When neutral V_Hg in HgGeTe (P3m1) (27 atoms per supercell) is calculated with r²SCAN, the density of states within about 0.4 eV of the Fermi level is 0.113 states/eV per atom.
When the (101) surface of anatase TiO2 (I41/amd) (7.0 Å film) is calculated with GGA-PBEsol, the computed smallest direct gap is 3.249 eV. Measurements on bulk TiO2 (anatase, I41/amd) find a smallest direct gap of 3.5 eV.
We ran HSE on SrCaSi(110) surface (F-43m) (7.8 Å thin film) and found that its computed smallest direct gap is 0.555 eV.
We ran HSE on Cd5SSe4(100) surface (I-4m2) (8.5 Å thin film) and found that its ionization energy is 6.29 eV.
We ran GGA-PBEsol on a (11-20) slab of GdCuO2 (thickness ≈ 7 Å, indices referred to the ordered cell, Ga substituted for the outermost Gd) and found that its mean distance to the nearest neighbour is 1.896 Å, its height between the outermost atoms is 4.892 Å and its distance from a replaced site to the nearest atom of the rest of the film is 1.886 Å.
We ran MACE-MPA-0+D3(BJ) (machine-learned potential) on neutral V_Zn (site 3 of 5) in CdZn5S4Se2 (Pm) (24-site supercell, all Δμ = 0 relative to the elemental phases) and found that its formation energy is 3.31 eV.
We ran GGA-PBEsol on Pt2Al3(11-20) surface (P-3m1) (6.3 Å thin film) and found that its surface energy is 1.58 J/m².
When RhCo3Ni2 (P3m1) is calculated with HSE, the density of states within about 0.2 eV of the Fermi level is 0.366 states/eV per atom, the spin polarisation near the Fermi level is -37.13 % and the largest spin moment on one atom is 2.073 μB.
We ran optPBE-vdW on Zr4Ni8AlGaSb2 (C2/m) (remark: doubtful: it includes the strain energy of another functional's geometry) and found that its formation energy is -0.57 eV per atom.
We ran HSE on Ba6Au3Sb2As (Immm) and found that its volume is 34.2 Å³ per atom.
When molybdenum phosphide (Pnma) is calculated with HSEsol, the density of states within about 0.4 eV of the Fermi level is 0.359 states/eV per atom.
We ran HSE on the (010) surface of Cu2InSeS2 (Cc) (5.8 Å film) and found that its computed band gap is 0.00 eV.